First-principles data

Formula, Symmetry, Case, Theory, Remark, Result
InPd2Zr3, P4/mmm, "Ag incorporated on the In sublattice (Ag_In), substitution level 1/4", DFT-r2SCAN, "doubtful: the k-mesh, or the interpolation on it, may be too coarse", lattice constant a 3.126 Å; lattice constant c 11.89 Å; mean distance from the doped site to its 12 nearest neighbours 3.116 Å
Al3CuRu(110) surface, I4mm, film thickness 8.8 Å, BLYP, -, work function 4.0 eV